First-principles data

According to HSE06 hybrid DFT, orthorhombic Mg2NiSO3 [Amm2] (remark: doubtful: it includes the strain energy of another functional's geometry) has a formation energy referenced to the Cmmm phases of Mg2NiO4 and Mg2NiS4 of -4.979 meV/atom.

At the BEEF-vdW level, Mg2NiS2O2 [Cmmm] (remark: doubtful: the cell and its end members may not have kept one structure) shows a formation energy referenced to the Cmmm phases of Mg2NiO4 and Mg2NiS4 of 160.6 meV/atom.